DFT results

| formula | case | functional | remark | activation barrier (from the adsorbed state) [eV] | transition-state energy (relative to the separated reactants) [eV] | reverse barrier [eV] |
|---|---|---|---|---|---|---|
| α-cristobalite SiO2(101) with 4.9 Si-CH3 per nm² | etch step (*O)3Si(CH3) + HCl(g) → (*O)2SiCl(CH3) + *OH (HCl breaking the Si-O back bond), 1.63 nm² cell | r2SCAN+rVV10 | this method missed its lab check on barriers | 1.59 | 1.27 | 0.64 |
| otherwise chlorine-covered germanium (001)-(2×1) surface | reaction AsH2C(CH3)3(g) → AsHC(CH3)3* + H* (dissociative adsorption) at the two atoms of one dimer (bare Ge and bare Ge), surface cell area 2.56 nm² | rev-vdW-DF2//r2SCAN+rVV10 | r2SCAN+rVV10 missed its lab check on barriers | 1.01 | -0.66 | 0.88 |